Calculated properties

* SrLa3LiMg (I4/mmm): PET-OMat-S (machine-learned potential) cell volume per atom 35.4 Å^3/atom
* TlOCl (Pmmn), sheet, 2 layers: HSE06+D3 calculated minimum direct energy gap 2.506 eV
* PtAuCuIn (I-4m2), (100) surface, 6.0 Å film: DFT-r2SCAN E$_{surf}$ 1.27 J/m2
* Ba$_{2}$CaF$_{6}$(010) (Immm, no. 71), thickness t = 8.9 Å: r2SCAN+SOC conduction band minimum below the vacuum level 3.17 eV
* Sn3Si5Ge8 (R3m), neutral Sn vacancy (site 1 of 3), 48-atom cell: DFT-r2SCAN mean outward relaxation of the nearest neighbours around the defect -0.433 Å, greatest distance moved by any host atom 0.544 Å
* 1T-ZrS$_{2}$: PET-OMat-S+D3(BJ) (machine-learned potential) cell volume per atom 21.8 Å^3/atom
* CaLaAsSe (R3m, no. 160): DFT (LDA) conduction-band effective mass 0.33 mₑ
* Ba$_{5}$CaMg$_{4}$ (P4/mmm, no. 123): DFT-PBEsol density of electronic states g(E) within roughly 0.4 eV on either side of the Fermi level 1.093 states/eV per atom
* Y6Au5Sn (Cmmm): DFT-r2SCAN cell volume per atom 23.7 Å^3/atom
* Hf$_{2}$Ni(101) (I4/mcm, no. 140), thickness t = 10.0 Å: DFT (LDA) vacuum work function 3.90 eV
* Ag$_{2}$ZnSiO$_{4}$ (Pc, no. 7): SevenNet-0 (machine-learned potential) E$_{form}$ -1.45 eV per atom
* ScCuB (Cmcm, no. 63), neutral Cu-site vacancy (V$_{Cu}$), vs. pure elements, 30 atoms/cell: DFT-HSE06 (remark: doubtful: it includes the strain energy of another functional's geometry) defect formation enthalpy ΔH$_{f}$ 1.29 eV